{"compound": "LuCs2BrF4", "space_group": "P4/mmm", "method": "HSE06 hybrid DFT", "theoretical least direct gap [eV]": 5.16}
{"compound": "BiSb", "space_group": "Fm-3m", "method": "DFT (PBEsol)", "density [g/cm³]": 8.81, "states at Fermi level [per eV per atom]": 0.33, "measured": "BiSb (R-3m): density = 8.392 g/cm³ (284.15 K, specific gravity of Bi-Sb alloy)"}
{"compound": "TaNS", "space_group": "Pmmn", "method": "r2SCAN meta-GGA", "electronic permittivity": 9.48}
{"compound": "Sn2GaBr5", "space_group": "P-1", "method": "r2SCAN+rVV10 with independent particles and HSE06's gap, at long wavelengths", "long-wave birefringence by independent particles": 0.054, "long-wave refractive index by independent particles": 2.40}
{"compound": "Bi2TlNaSe4", "space_group": "R-3m", "method": "r2SCAN meta-GGA", "density [g/cm³]": 6.99, "energy above competing phases [meV/atom]": 1, "cohesive energy [eV/atom]": 2.91}
{"compound": "RhPo2", "space_group": "Pa-3", "method": "r2SCAN meta-GGA", "net magnetic moment [μB per atom]": 0.0}
{"compound": "Co2TaTe2", "space_group": "Pnma", "method": "r2SCAN+rVV10", "mean plasma frequency within the layers [eV]": 3.95}
{"compound": "WLiRbO4", "space_group": "Pc", "method": "r2SCAN meta-GGA", "formation energy [eV per atom]": -2.4}
{"compound": "NiYSi", "space_group": "Pnma", "method": "a learned potential, quasi-harmonic to first order, on a structure that the potential relaxed and DFT didn't", "mean linear thermal expansion at 300 K by a learned potential [10⁻⁶/K]": 11.0, "mean linear thermal expansion from 300 to 1000 K by a learned potential [10⁻⁶/K]": 11.7, "mean Grüneisen parameter at 300 K by a learned potential": 1.69, "thermal pressure coefficient at 300 K by a learned potential [MPa/K]": 3.82, "thermal expansion along a at 300 K by a learned potential [10⁻⁶/K]": 13.8, "thermal expansion along b at 300 K by a learned potential [10⁻⁶/K]": 9.1}
{"compound": "KB2PO6", "space_group": "Pna21", "method": "r2SCAN+rVV10", "remark": "without LO-TO splitting", "highest zone-center phonon frequency [cm⁻¹]": 1480}
{"compound": "Pt3La4Si", "space_group": "Pmn21", "method": "r2SCAN, from the Fermi surface", "mean plasma frequency [eV]": 1.54}
{"compound": "NaLiNiF6", "space_group": "P312", "method": "r2SCAN+U", "density [g/cm³]": 3.24}
{"compound": "Tc3Ti4Zr", "space_group": "P4/mmm", "method": "r2SCAN meta-GGA", "remark": "the magnetic order is undecided", "largest atomic moment [μB]": 0.49, "magnetisation [T]": 0.20, "size of the spin polarisation at Fermi level [%]": 17, "lead of parallel spins over the best other order [meV per magnetic atom]": 3}
{"compound": "CdYKTe3", "space_group": "R3m", "method": "r2SCAN+rVV10", "formation energy [eV per atom]": -1.3}
{"compound": "MoNaO3F", "space_group": "Pnma", "method": "HSE06 hybrid DFT", "theoretical band gap [eV]": 5.0}
{"compound": "Ti2NiS4", "space_group": "C2/m", "method": "r2SCAN meta-GGA", "volume [Å³ per atom]": 16}